Al0.5Ga0.5O1.09N0.27/GaN interface; r2SCAN with hybrid band edges (remark: a learned potential made the glass; this method failed a lab check: barrier for electrons); electron barrier 1.21 eV
YMg(100) on top of tetragonal GeO2(100); r2SCAN+rVV10 with HSE06 band edges (remark: this method failed a lab check: a barrier's change between two metals on one substrate); electron barrier -0.425 eV; hole barrier 4.17 eV
Re(0001) on top of B(10-11); r2SCAN+rVV10 with HSE06 band edges (remark: this method failed a lab check: a barrier's change between two metals on one substrate); electron barrier 1.33 eV; hole barrier 0.722 eV
Cmcm YSi(001) on I4/mmm Sr2ZnN2(110); r2SCAN+rVV10 with HSE06 band edges (remark: this method failed a lab check: a barrier's change between two metals on one substrate); electron barrier -0.0626 eV; hole barrier 1.68 eV
Fm-3m Au(111) on Pbca HfO2(010), fit 2; r2SCAN+rVV10 with HSE06 band edges (remark: this method failed a lab check: a barrier's change between two metals on one substrate); electron barrier 2.32 eV; hole barrier 3.69 eV [expt.: Au on HfO2: Schottky barrier for electrons = 3.7 eV (film, internal photoemission)]
TmAu(110) on top of CuBr(110); r2SCAN+rVV10 with HSE06 band edges (remark: this method failed a lab check: a barrier's change between two metals on one substrate; 4f levels left out); electron barrier 0.881 eV; hole barrier 1.31 eV
Ag(100) on top of SrTiN2(001); r2SCAN+rVV10 with HSE06 band edges (remark: this method failed a lab check: a barrier's change between two metals on one substrate); electron barrier 0.835 eV; hole barrier 1.08 eV
TiC(100) on top of Ge2Sb2Te5(0001); r2SCAN+rVV10 with HSE06 band edges (remark: this method failed a lab check: a barrier's change between two metals on one substrate); electron barrier 0.158 eV; hole barrier 0.174 eV
TaB2(10-11) on top of Gd2O3(110); r2SCAN+rVV10 with HSE06 band edges (remark: this method failed a lab check: a barrier's change between two metals on one substrate; 4f levels left out); electron barrier 1.92 eV; hole barrier 3.47 eV
InP(001) with a Sm overlayer; r2SCAN with HSE06 band edges (remark: this method failed a lab check: a barrier's change between two contacts on one III–V crystal; this method failed a lab check: a barrier's change between two nitrides or other such compounds on Si or Ge; 4f levels left out); electron barrier -0.245 eV; hole barrier 1.58 eV
Fm-3m ScSe(100) on F-43m TiNiSn(100); r2SCAN+rVV10 with HSE06 band edges (remark: this method failed a lab check: a barrier's change between two metals on one substrate); electron barrier -0.0276 eV; hole barrier 0.623 eV
Ccce AuSn4(110) on Pn-3m SiC2N4(100), fit 2; r2SCAN+rVV10 with HSE06 band edges (remark: this method failed a lab check: a barrier's change between two metals on one substrate); electron barrier 2.96 eV; hole barrier 2.60 eV
ZrAl3(001) on top of CaF2(111); r2SCAN+rVV10 with HSE06 band edges (remark: this method failed a lab check: a barrier's change between two metals on one substrate); electron barrier 2.48 eV; hole barrier 7.01 eV
In2AsP(001) with a Sb overlayer; r2SCAN with HSE06 band edges (remark: this method failed a lab check: a barrier's change between two contacts on one III–V crystal; this method failed a lab check: a barrier's change between two nitrides or other such compounds on Si or Ge); electron barrier 0.152 eV; hole barrier 0.599 eV
GaAs(001) with a Eu overlayer; r2SCAN with HSE06 band edges (remark: this method failed a lab check: a barrier's change between two contacts on one III–V crystal; this method failed a lab check: a barrier's change between two nitrides or other such compounds on Si or Ge); electron barrier 0.370 eV; hole barrier 0.855 eV
Al(110) on top of Cu2ZnSiTe4(110), lattice match 3; r2SCAN+rVV10 with HSE06 band edges (remark: this method failed a lab check: a barrier's change between two metals on one substrate); electron barrier 0.0619 eV; hole barrier 0.816 eV
TmTl(100) on top of AgIn5Se8(001); r2SCAN+rVV10 with HSE06 band edges (remark: this method failed a lab check: a barrier's change between two metals on one substrate; 4f levels left out); electron barrier 0.464 eV; hole barrier 0.717 eV
Im-3m Mo(110) on C2/m BaBiO3(111); r2SCAN+rVV10 with HSE06 band edges (remark: this method failed a lab check: a barrier's change between two metals on one substrate); electron barrier -0.314 eV; hole barrier 0.902 eV
PtGe2(110) on top of LaInO3(001); r2SCAN+rVV10 with HSE06 band edges (remark: this method failed a lab check: a barrier's change between two metals on one substrate); electron barrier 1.80 eV; hole barrier 2.55 eV
Ni2Si(101) on top of CdSnP2(110); r2SCAN+rVV10 with HSE06 band edges (remark: this method failed a lab check: a barrier's change between two metals on one substrate); electron barrier 0.251 eV; hole barrier 0.948 eV
In(101) deposited on SrF2(111) (fluorite structure); r2SCAN+rVV10 with HSE06 band edges; electron barrier 3.16 eV
Ag3Sn(001) on top of TeO2(101); r2SCAN+rVV10 with HSE06 band edges (remark: this method failed a lab check: a barrier's change between two metals on one substrate); electron barrier 1.46 eV; hole barrier 2.66 eV
Ti5Al2C3(0001) on top of BiAlO3(11-20); r2SCAN+rVV10 with HSE06 band edges (remark: this method failed a lab check: a barrier's change between two metals on one substrate); electron barrier 0.542 eV; hole barrier 3.14 eV
CdS(0001) with a Sr overlayer; r2SCAN with HSE06 band edges (remark: this method failed a lab check: a barrier's change between two contacts on one III–V crystal; this method failed a lab check: a barrier's change between two nitrides or other such compounds on Si or Ge); electron barrier 1.75 eV; hole barrier 0.412 eV